HSE06 hybrid DFT run on an O vacancy with added H near the interface of amorphous Al2O3 on β-Ga2O3(-201), 1.1 Å into the amorphous Al2O3 from interface 1 (remark: one site in one model; shallow levels aren't counted; the passivant doesn't stay bonded at the defect; a nearby site is lower; a lower state of another sort isn't counted) finished: stable charge with the Fermi level at the VBM of β-Ga2O3 = 3 e, stable charge with the Fermi level at the CBM of β-Ga2O3 = 1 e